- PtCuZn₃Sn₂ (P6₃/mmc), Zn_Sn× center, periodic cell with 42 atoms: rMS-RPBEl average DOS within approximately ±0.4 eV of the Fermi level 0.255 states/eV per atom
- ε-Ti2N (P42/mnm), (110) surface, 10.4 Å film: BEEF-vdW E_vac − EF 3.71 eV
- rock-salt ScS (Fm-3m): optB88-vdW average DOS within approximately ±0.4 eV of the Fermi level 0.553 states/eV per atom
- Rb2NaMnO4 (P21/m), Tc substituting for Mn, 1 in 4: r²SCAN theoretical widest gap in the density of states around EF 1.200 eV, theoretical energy of the lowest unoccupied state relative to the highest occupied state 0.929 eV
- Sr₂HfS₄ (Pbam): GGA-PBEsol V/N 24.1 Å^3/atom
- Hf2PdCu (P4/mmm), Mo substituting for Hf, 1 in 16: r²SCAN average DOS within approximately ±0.4 eV of the Fermi level 0.762 states/eV per atom
- (010) Y₂Rh₂In surface (Immm), film thickness 5.8 Å: WC E_vac − EF 3.44 eV
- (112̄0) Nb₄AgSnC₂ surface (P6̄m2), film thickness 7.9 Å: GGA-PBEsol E_surf 2.35 J/m²
- HfZrNbN₃ (P6̄m2), V_Zr× center, periodic cell with 48 atoms: HSE12s average DOS within approximately ±0.4 eV of the Fermi level 0.227 states/eV per atom
- ZrIr2 (I41/amd), Ta substituting for Zr, 1 in 8: HSE average DOS within approximately ±0.4 eV of the Fermi level 0.401 states/eV per atom
- (001) Zr₅Ni₂ surface (C2/c), film thickness 9.3 Å: SevenNet-0 (machine-learned potential) E_surf 1.66 J/m²
- SrRuGe₃ (I4mm): MACE-MPA-0 (machine-learned potential) formation energy per atom -0.42 eV/atom